Simulation summary

We ran SOGGA on Ga3NiRh2Hf3 in P-62m and found that its computed band gap is 0.00 eV.
When LaBa4O5(100) in I4 (d_slab = 8.5 Å) is calculated with HSE06, the computed band gap is 0.00 eV.
When the (101) surface of Ti5AlSb2 in I4/mcm (9.2 Å film) is calculated with HSE06, the computed band gap is 0.00 eV.
We ran r²SCAN+rVV10 on Cu5Rh(110) in P4/mmm (d_slab = 3.7 Å) and found that its computed band gap is 0.00 eV.
We ran HSE06 on Pd8Cr(100) in I4/mmm (d_slab = 4.1 Å) (remark: not the ground state) and found that its computed band gap is 0.00 eV.
We ran HSE06 on the (100) surface of Au4In in I4/m (6.6 Å film) and found that its computed band gap is 0.00 eV.
We ran PBEsol+DMFT on Ta3NbZn4 in I4mm and found that its computed band gap is 0.00 eV.
We ran EV93 on Sn4CuAuCo2(10-10) in P-3m1 (d_slab = 10.5 Å) and found that its computed band gap is 0.00 eV.
When Rh2LaSi2N in I4/mmm is calculated with HSE12s, the computed band gap is 0.00 eV.
We ran HSE06 on the (101) surface of SrRh2As2 in I4/mmm (19.1 Å film) and found that its computed band gap is 0.00 eV.
We ran PBEsol on Ag3Te2 in P-421m and found that its computed band gap is 0.00 eV.
We ran r²SCAN+rVV10 on orthorhombic yttrium nickelate perovskite(001) (d_slab = 5.1 Å) and found that its computed band gap is 0.44 eV.
We ran HSE06 on Rh5V(010) in Cmmm (d_slab = 11.2 Å) and found that its computed band gap is 0.00 eV.
We ran HSE06 on a (010) thin film of AlZn2Au2 (~14 Å thick, indexed on the ordered crystal's axes, outermost Au replaced by Pd) and found that its computed band gap is 0.00 eV.
We ran HSE06 on calcium nitride fluoride in Fd-3m and found that its computed band gap is 3.00 eV.
We ran r²SCAN+rVV10 on WAg2Se4 in I-42m and found that its computed band gap is 1.16 eV.
When TiMnRhGe in F-43m is calculated with BEEF-vdW, the computed band gap is 0.24 eV.
We ran evGW0@r²SCAN on Zr4SeS7 in R3m and found that its computed band gap is 1.31 eV.
We ran HISS on Cd3Mg2SSe4(11-20) in R3m (d_slab = 8.4 Å) and found that its computed band gap is 3.13 eV.
When a 2D slab of WNbS2Te2 in Cm (2-layer) is calculated with HSE06+D3(BJ), the computed band gap is 0.00 eV.
We ran HISS on the (100) surface of Mg3Hg2Se5 in I-4m2 (4.3 Å film) and found that its computed band gap is 2.66 eV.
We ran HSE06 on the (010) surface of Pb3CdSeTe3 in Amm2 (17.6 Å film) and found that its computed band gap is 1.19 eV.
When the (110) surface of VWFe2 in P4/mmm (5.8 Å film) is calculated with LDA, the computed band gap is 0.00 eV.
When GaNiAg2F8(010) in Cmmm (d_slab = 7.4 Å) is calculated with HSE06 (remark: doubtful), the computed band gap is 0.35 eV.
When LaScNi4 in P6/mmm is calculated with PBEsol, the computed band gap is 0.00 eV.
We ran HISS on the (001) surface of TlTaSe3 in Pnma (14.7 Å film) and found that its computed band gap is 1.19 eV.
When Pd4Ti3 in I4/mmm is calculated with PBEsol, the computed band gap is 0.00 eV.
We ran HSE06 on SnGa4Mg2GeN8 in Amm2 and found that its computed band gap is 2.05 eV.
When ScYCSe(11-20) in R3m (d_slab = 3.6 Å) is calculated with GW (G0W0 from r²SCAN), the computed band gap is 2.46 eV.
When AlIn5As2P2Sb2 in Pm is calculated with MN15, the computed band gap is 1.36 eV.
When TaFr2OCl5(100) in I4mm (d_slab = 7.1 Å) is calculated with HSE06, the computed band gap is 4.31 eV.
We ran HSE06 on ZrHf2N(100) in Cmmm (d_slab = 7.2 Å) and found that its computed band gap is 0.00 eV.